Simulation summary

r2SCAN+D4 gives rhombohedral H2Si2O3 in R-3m, no. 166 an energy of formation of -1.9 eV/atom. HSE06 gives orthorhombic CuMgAlS3 in C2221, no. 20 a calculated least direct gap of 2.69 eV, a density of 2.92 g/cm³ and an energy above competing phases of 56 meV/atom. r2SCAN gives monoclinic KSrSiTe3 in C2/m, no. 12 a shear modulus of 10 GPa and a Young's modulus of 26 GPa. r2SCAN predicts that the cubic Pt3In3Ge4(111) surface in Im-3m, no. 229 has a work function of 4.2 eV. r2SCAN+rVV10 gives tetragonal Sm5Ag2Sb in I4/mcm, no. 140 (remark: 4f moments left out) a net moment of 0.0 μB/atom. r2SCAN+rVV10 predicts that the tetragonal Cu3VO4(101) surface in I-42m, no. 121 (remark: perhaps lowered by a distortion) has a surface energy of 0.7 J/m2. r2SCAN predicts that AgPdO2 in Pmmm has a net moment of 0.0 μB/atom. HSE06 predicts that CaMg5O6 in C2/m has a calculated least direct gap of 6.17 eV, a density of 3.54 g/cm³ and an energy above competing phases of 66 meV/atom. r2SCAN gives orthorhombic TlCuZrS3 in Cmcm, no. 63 a shear modulus of 27 GPa and a Young's modulus of 68 GPa. r2SCAN predicts that Co8Ir15Zn9 in P-6m2 has a volume of 13 Å³/atom. rev-vdW-DF2 predicts that tetragonal TaMoSe in P4/nmm, no. 129 has a volume of 18 Å³/atom. HSE06 gives monoclinic CaY2HfTe6 in C2/m, no. 12 a calculated band gap of 1.4 eV. r2SCAN gives the monoclinic Zr8O2N3(221) surface in C2/m, no. 12 a surface energy of 1.7 J/m2. r2SCAN predicts that monoclinic SrZnBeO3 in Cc, no. 9 has a bulk modulus of 127 GPa. r2SCAN gives orthorhombic SrAu2SnSe4 in C2221, no. 20 (elements: metals) an energy of the cheapest swap of two unlike atoms of 1.48 eV. r2SCAN predicts that K4Nb6O13 in I4/mmm has a volume of 14 Å³/atom. r2SCAN predicts that the (0001) surface of GaTe in P-3m1 has a surface energy of 0.0 J/m2. PBEsol predicts that hexagonal Fe2GaTe in P63/mmc, no. 194 has a shear modulus of 16 GPa and a Young's modulus of 43 GPa. r2SCAN gives the trigonal GeSi(10-12) surface in P-3m1, no. 164 a surface energy of 1.3 J/m2. r2SCAN predicts that monoclinic RhSnCl5 in P21, no. 4 has a bulk modulus of 7 GPa. r2SCAN predicts that the hexagonal LaPd4B(10-12) surface in P6/mmm, no. 191 has a work function of 4.0 eV. PBEsol gives rhombohedral Ca3La2Co6 in R-3m, no. 166 a volume of 22 Å³/atom. HSE06 gives monoclinic Ca2LaYGa2O8 in P21/m, no. 11 a calculated least direct gap of 5.27 eV. G0W0 from r2SCAN gives orthorhombic InClF2 in C2221, no. 20 a calculated band gap by G0W0 of 5.63 eV. r2SCAN gives orthorhombic LiB6C in Amm2, no. 38 a density of 2.29 g/cm³, an energy above competing phases of 78 meV/atom and a cohesive energy of 5.99 eV/atom. r2SCAN+D4 predicts that trigonal GeSb4Te4 in P-3m1, no. 164 has a net moment of 0.0 μB/atom. r2SCAN+rVV10 gives orthorhombic Rb2AsP2 in Fmmm, no. 69 an energy of formation of -0.5 eV/atom. r2SCAN predicts that trigonal TlSbTeO6 in P-31c, no. 163 (face: (0 0 1)) has a mean surface energy of the equilibrium shape of 0.38 J/m², a share of the equilibrium shape on its main form of face of 62 %, a flatness of the equilibrium shape of 4.24, an elongation of the equilibrium shape of 1, a sphericity of the equilibrium shape of 0.68 and a formation energy of a 5 nm particle of -1.163 eV per atom. r2SCAN+rVV10 gives TeSe5 in C2 a net moment of 0.0 μB/atom. r2SCAN gives monoclinic Mn6Ge in C2/m, no. 12 a largest atomic moment of 3.56 μB, a magnetisation of 0.00 T and a size of the spin polarisation at Fermi level of 0.00 %. r2SCAN+U gives cubic CsRbNaFeF6 in F-43m, no. 216 an energy of formation of -3.0 eV/atom. r2SCAN gives AlW3N6 in P63/mcm an energy of formation of -0.7 eV/atom.